DFT results

* trigonal InB2P2As (space group P3m1, No. 156), Sb on the As site (Sb_{As}), 1 in every 4 substituted: PBEsol density of states within about 0.4 eV of the Fermi level 0.203 states/eV per atom
* trigonal SbTeBr (space group P3m1, No. 156), As on the Te site (As_{Te}), 1 in every 9 substituted: vdW-DF3-opt2 (remark: doubtful: it includes the strain energy of another functional's geometry) substitution energy 0.88 eV
* rhombohedral SrPtO3 (space group R-3, No. 148): MS1 (remark: doubtful: it includes the strain energy of another functional's geometry) energy of formation -1.53 eV per atom
* orthorhombic In2PSb(010) slab (space group Ima2, No. 46), film thickness 11.0 Å: PBEsol calculated band gap 0.49 eV
* tetragonal Co4Pt3Pd (space group P4/mmm, No. 123), Ga on the Co site (Ga_{Co}) (next to 4 Co, 4 Pd and 4 Pt), x_Ga = 12.5%: PBEsol density of states within about 0.4 eV of the Fermi level 1.158 states/eV per atom, spin polarisation near the Fermi level -58.34 %, net spin moment of the cell 15.13 μB, largest spin moment on one atom 1.923 μB
* BaHfSe3 (space group Cmcm): HSE06 energy of formation -1.78 eV per atom
* anti-CdCl2-type caesium oxide(11-20) slab (space group R-3m, No. 166), film thickness 10.3 Å: PBE0@PBE ionization potential 3.69 eV
* cubic NaCaP(110) slab (space group F-43m, No. 216), film thickness 9.5 Å: r2SCAN electron affinity 2.27 eV
* orthorhombic K4Cu2PSb (space group Amm2, No. 38): PBEsol calculated widest gap near the Fermi level 1.081 eV, calculated gap between filled and empty levels 1.081 eV
* tetragonal HgPb4Se4Te (space group I4mm, No. 107): rMS-RPBEl (remark: doubtful) density of states within about 0.4 eV of the Fermi level 0.155 states/eV per atom
* monoclinic In2Po5 (space group C2/m, No. 12), atomically thin sheet, thickness of 2 layers: rVV10 hole mass (harmonic mean over directions) 0.448 m_e
* monoclinic Mo2STe3 (space group C2/m, No. 12): r2SCAN+rVV10 mean spacing of the layers 7.015 Å
* triclinic Ga6Al2P7Sb (space group P1, No. 1), neutral vacant P site (Va_{P}) (site 5 of 7), 32 atoms/cell: rev-vdW-DF2 (remark: doubtful) net spin moment of the cell 0.444 μB, largest spin moment on one atom 0.070 μB
* Sr2SO5 (space group C2): HSE06 hole mass (harmonic mean over directions) 1.687 m_e
* triclinic Sr4Hf3TiO12 (space group P-1, No. 2), N on the O site (N_{O}) (site 5 of 6), 1 in every 24 substituted: PBEsol net spin moment of the cell 1 μB, largest spin moment on one atom 0.622 μB
* tetragonal ScTi2Ga4 (space group I4/mmm, No. 139): HSE06 (remark: doubtful: it includes the strain energy of another functional's geometry) energy of formation -0.57 eV per atom
* rhombohedral ZrSHCl (space group R3m, No. 160), neutral Cl antisite on the S site (Cl_{S}), 28 atoms/cell: r2SCAN+D3(BJ) mean outward shift of the defect site's first shell of neighbours 0.005 Å, largest shift of a host atom 0.059 Å
* rhombohedral CdHg2Zn2Te5(010) slab (space group R3m, No. 160), film thickness 8.9 Å: mBEEF (remark: doubtful: it includes the strain energy of another functional's geometry) surface energy 0.16 J/m²
* orthorhombic AuAg12Sn3 (space group Amm2, No. 38): AM05 density of states within about 0.4 eV of the Fermi level 0.290 states/eV per atom
* TlCdCrCl6 (space group P312): PBEsol bulk modulus 22 GPa
* monoclinic Mg2Cd3ZnSe6 (space group Cm, No. 8), neutral vacant Mg site (Va_{Mg}) (site 2 of 2), 36-atom supercell, elemental reference states: LDA (remark: doubtful: it includes the strain energy of another functional's geometry) defect formation energy 5.06 eV
* trigonal HfTi3C2 (space group P-3m1, No. 164): r2SCAN+SOC density of states within about 0.4 eV of the Fermi level 0.755 states/eV per atom
* tetragonal Be2SeTe(110) slab (space group I-42d, No. 122), film thickness 11.4 Å: PBEsol+D3 ionization potential 5.59 eV
* CsNa2TaS4 (space group I-42m), (100) surface, 10.8 Å film: TM calculated band gap 2.52 eV
* Ba3SrMg8 (space group R3m), Ca substituting for Mg (site 4 of 4), 1 in 32: r2SCAN+SOC density of states within about 0.4 eV of the Fermi level 0.839 states/eV per atom
* trigonal Hf3Ti2Se9Te (space group P3m1, No. 156), neutral H in an interstitial position (H_{i}), 45 atoms/cell: SG4 density of states within about 0.4 eV of the Fermi level 0.300 states/eV per atom
* hexagonal Sc2CoAl3(10-10) slab (space group P63/mmc, No. 194), film thickness 9.1 Å: r2SCAN surface energy 1.51 J/m²
* tetragonal Cr8Co (space group I4/mmm, No. 139), neutral N in an interstitial position (N_{i}), 27 atoms/cell: PBEsol+DMFT largest lasting moment of a d shell in the paramagnet 0.660 μB, largest instantaneous moment of a d shell 1.977 μB
* cubic NbMo(110) slab (space group Pm-3m, No. 221), film thickness 9.0 Å: WC (remark: doubtful: it includes the strain energy of another functional's geometry) surface energy 2.90 J/m²
* cubic strontium yttrium oxide (SrY2O4) (space group Fd-3m, No. 227), In on the Y site (In_{Y}), 1 in every 8 substituted: r2SCAN lattice constant a 9.743 Å, mean distance from the doped site to its 6 nearest neighbours 2.235 Å, change in volume per atom -1.134 %
* tetragonal cadmium sulphide (CdS) (space group P42/mnm, No. 136): PBEsol elastic constant C44 13.12 GPa, Poisson's ratio (Hill average) 0.410 [measured: CdS (hexagonal, P63mc): Poisson's ratio = 0.38 (293 K, polycrystal average from single-crystal data)]
* tetragonal V8Cr(101) slab (space group I4/mmm, No. 139), film thickness 11.1 Å: HSE06 density of states within about 0.2 eV of the Fermi level 0.958 states/eV per atom